Calculated properties

| Crystal | Space group | Theory | Result | experiment |
|---|---|---|---|---|
| Sn<sub>3</sub>PbSrCs<sub>2</sub> | P2<sub>1</sub>/m | r²SCAN | D<sub>calc</sub> 5.01 g/cc; energy above the convex hull of competing phases 13 meV atom⁻¹; atomisation energy per atom 2.73 eV atom⁻¹ | - |
| ReTiO4 | C2/m | r²SCAN | D<sub>calc</sub> 7.75 g/cc; energy above the convex hull of competing phases 44 meV atom⁻¹; atomisation energy per atom 6.37 eV atom⁻¹ | - |
| EuCaNH | R-3m | r²SCAN | D<sub>calc</sub> 5.21 g/cc; energy above the convex hull of competing phases 10 meV atom⁻¹; atomisation energy per atom 3.78 eV atom⁻¹ | - |
| Cs2BaSrBi2 | Pmn21 | r2SCAN+rVV10 | D<sub>calc</sub> 5.30 g/cc; energy above the convex hull of competing phases 7 meV atom⁻¹; atomisation energy per atom 2.72 eV atom⁻¹ | - |
| Cs2HgCrCl6 | I4/mmm | r2SCAN+U+rVV10 | D<sub>calc</sub> 4.28 g/cc; energy above the convex hull of competing phases 57 meV atom⁻¹ | - |
| LiB | Fd-3m | r²SCAN | D<sub>calc</sub> 2.10 g/cc; energy above the convex hull of competing phases 416 meV atom⁻¹; atomisation energy per atom 3.71 eV atom⁻¹ | - |
| SnNa<sub>2</sub>SeS<sub>2</sub> | Cc | r²SCAN | D<sub>calc</sub> 3.28 g/cc; energy above the convex hull of competing phases 59 meV atom⁻¹; atomisation energy per atom 3.25 eV atom⁻¹ | - |
| Re<sub>2</sub>CrO<sub>6</sub> | P4<sub>2</sub>/mnm | r²SCAN | D<sub>calc</sub> 9.22 g/cc; energy above the convex hull of competing phases 40 meV atom⁻¹; atomisation energy per atom 5.81 eV atom⁻¹; N(E<sub>F</sub>) 0.15 per eV per atom | - |
| lithium metaborate (LiBO<sub>2</sub>) | Pmc2<sub>1</sub> | r²SCAN | D<sub>calc</sub> 2.88 g/cc; energy above the convex hull of competing phases 73 meV atom⁻¹; atomisation energy per atom 5.85 eV atom⁻¹ | LiBO2 (phase not stated): density = 2.18 g/cm³ (298 K, monoclinic) |
| PdSO4 | Im-3m | r²SCAN | D<sub>calc</sub> 2.73 g/cc; atomisation energy per atom 4.05 eV atom⁻¹ | - |
| Sn<sub>2</sub>MnO<sub>6</sub> | P4<sub>2</sub>/mnm | r2SCAN+U | D<sub>calc</sub> 6.43 g/cc; energy above the convex hull of competing phases 35 meV atom⁻¹ | - |
| BaLi<sub>2</sub>Si | R-3m | r2SCANh | D<sub>calc</sub> 3.05 g/cc; energy above the convex hull of competing phases 29 meV atom⁻¹ | BaLi2Si (Pmmn): density = 2.99 g/cm³ (X-ray density) |
| 9R-barium manganite | R-3m | r2SCAN+U | D<sub>calc</sub> 6.15 g/cc; energy above the convex hull of competing phases -27 meV atom⁻¹ | BaMnO3 (β, hexagonal, P63/mmc): density = 6.07 g/cm³ (pycnometry) |
| KFeP | P63/mmc | r²SCAN | D<sub>calc</sub> 2.86 g/cc; energy above the convex hull of competing phases 157 meV atom⁻¹; atomisation energy per atom 3.25 eV atom⁻¹ | - |
| AgBi3S5 | C2/m | r2SCAN+D4 | D<sub>calc</sub> 6.73 g/cc; energy above the convex hull of competing phases -3 meV atom⁻¹ | density = 6.8 g/cm³ (pycnometer) |
| Sn<sub>2</sub>Al<sub>2</sub>Sr<sub>3</sub> | Immm | r²SCAN | D<sub>calc</sub> 4.12 g/cc; energy above the convex hull of competing phases -22 meV atom⁻¹; atomisation energy per atom 3.34 eV atom⁻¹; N(E<sub>F</sub>) 0.28 per eV per atom | - |
| MgPdHg2Bi2 | F222 | GGA-PBE | D<sub>calc</sub> 10.76 g/cc; energy above the convex hull of competing phases 86 meV atom⁻¹; atomisation energy per atom 1.92 eV atom⁻¹; N(E<sub>F</sub>) 0.43 per eV per atom | - |
| CrFeLi<sub>2</sub>O<sub>4</sub> | P2/c | GGA-PBE | D<sub>calc</sub> 4.28 g/cc; energy above the convex hull of competing phases 15 meV atom⁻¹; atomisation energy per atom 4.91 eV atom⁻¹ | - |
| berlinite (AlPO4) | P3121 | r²SCAN | D<sub>calc</sub> 2.61 g/cc; atomisation energy per atom 5.92 eV atom⁻¹ | density = 2.566 g/cm³ (trigonal, 293 K) |
| LaPS | Imm2 | GGA-PBE | D<sub>calc</sub> 4.89 g/cc; energy above the convex hull of competing phases 56 meV atom⁻¹; atomisation energy per atom 5.21 eV atom⁻¹ | - |
| Ni<sub>8</sub>CoCa<sub>3</sub> | R-3m | r²SCAN | D<sub>calc</sub> 6.28 g/cc; energy above the convex hull of competing phases 45 meV atom⁻¹; atomisation energy per atom 4.08 eV atom⁻¹; N(E<sub>F</sub>) 0.63 per eV per atom | - |
| Mn<sub>2</sub>MgP<sub>2</sub> | P4mm | r2SCAN+rVV10 | D<sub>calc</sub> 3.53 g/cc; atomisation energy per atom 3.73 eV atom⁻¹; N(E<sub>F</sub>) 0.148 per eV per atom | - |
| Hg2ZnWO6 | R-3 | r²SCAN | D<sub>calc</sub> 10.34 g/cc; energy above the convex hull of competing phases 101 meV atom⁻¹; atomisation energy per atom 4.09 eV atom⁻¹ | - |
| Ge(SO4)(TeO3) | P3 | r2SCAN+rVV10 | D<sub>calc</sub> 4.43 g/cc; energy above the convex hull of competing phases 54 meV atom⁻¹; atomisation energy per atom 4.36 eV atom⁻¹ | - |